* Zn2SnSe4 [I-4]: r2SCAN+rVV10 and r2SCAN position of the strongest Raman peak 200 cm-1, percentage contribution of the strongest mode to the total integrated Raman intensity 39, scattering efficiency per unit path length and solid angle of the strongest Raman peak 6000 ×10⁻⁹ per cm per sr, summed Raman efficiency ΣS_i (all peaks) 15000 ×10⁻⁹ per cm per sr, average electronic contribution to the dielectric constant 7.25
* AlTaO4 [Pbcn]: DFT (r2SCAN) position of the strongest Raman peak 843 cm-1, percentage contribution of the strongest mode to the total integrated Raman intensity 27, scattering efficiency per unit path length and solid angle of the strongest Raman peak 170 ×10⁻⁹ per cm per sr, summed Raman efficiency ΣS_i (all peaks) 640 ×10⁻⁹ per cm per sr, average electronic contribution to the dielectric constant 4.49
* CaAl2Se2S2 [Cccm, No. 66]: DFT (r2SCAN) position of the strongest Raman peak 322 cm-1, percentage contribution of the strongest mode to the total integrated Raman intensity 39, scattering efficiency per unit path length and solid angle of the strongest Raman peak 590 ×10⁻⁹ per cm per sr, summed Raman efficiency ΣS_i (all peaks) 1500 ×10⁻⁹ per cm per sr, average electronic contribution to the dielectric constant 4.89
* SrCaZnAs2 [Cmc21]: r2SCAN+rVV10 and r2SCAN position of the strongest Raman peak 108 cm-1, percentage contribution of the strongest mode to the total integrated Raman intensity 16, scattering efficiency per unit path length and solid angle of the strongest Raman peak 580 ×10⁻⁹ per cm per sr, summed Raman efficiency ΣS_i (all peaks) 3500 ×10⁻⁹ per cm per sr, average electronic contribution to the dielectric constant 9.12
* InAs3O9 [Cc, No. 9]: DFT (r2SCAN) position of the strongest Raman peak 963 cm-1, percentage contribution of the strongest mode to the total integrated Raman intensity 15, scattering efficiency per unit path length and solid angle of the strongest Raman peak 94 ×10⁻⁹ per cm per sr, summed Raman efficiency ΣS_i (all peaks) 610 ×10⁻⁹ per cm per sr, average electronic contribution to the dielectric constant 3.02
* MgGa2Te4 [I-4, No. 82]: r2SCAN+rVV10 and r2SCAN position of the strongest Raman peak 99 cm-1, percentage contribution of the strongest mode to the total integrated Raman intensity 51, scattering efficiency per unit path length and solid angle of the strongest Raman peak 7300 ×10⁻⁹ per cm per sr, summed Raman efficiency ΣS_i (all peaks) 14000 ×10⁻⁹ per cm per sr, average electronic contribution to the dielectric constant 7.73
* NaCu2NbS4 [Ama2, No. 40]: DFT (r2SCAN) position of the strongest Raman peak 401 cm-1, percentage contribution of the strongest mode to the total integrated Raman intensity 17, scattering efficiency per unit path length and solid angle of the strongest Raman peak 540 ×10⁻⁹ per cm per sr, summed Raman efficiency ΣS_i (all peaks) 3100 ×10⁻⁹ per cm per sr, average electronic contribution to the dielectric constant 4.80
* RbIO3 [R3m, No. 160]: DFT (r2SCAN) position of the strongest Raman peak 754 cm-1, percentage contribution of the strongest mode to the total integrated Raman intensity 47, scattering efficiency per unit path length and solid angle of the strongest Raman peak 1100 ×10⁻⁹ per cm per sr, summed Raman efficiency ΣS_i (all peaks) 2400 ×10⁻⁹ per cm per sr, average electronic contribution to the dielectric constant 3.31